Calculations on Mn8Ni6ZnGaSb8 [F-43m] with DFT-r2SCAN yield a shear modulus of 48 GPa and a Young's modulus of 124 GPa. With r²SCAN+U, we obtain for ZrV2O5 [Cc] a shear modulus of 75 GPa and a Young's modulus of 199 GPa. With DFT-r2SCAN, we obtain for tetragonal As$_{2}$BeMn$_{2}$ [P4$_{2}$/nmc] a shear modulus of 42 GPa and a Young's modulus of 105 GPa. With DFT-r2SCAN, we obtain for tetragonal Au$_{2}$CaSn$_{2}$Th [P$\bar{4}$m2] a shear modulus of 34 GPa and a Young's modulus of 90 GPa.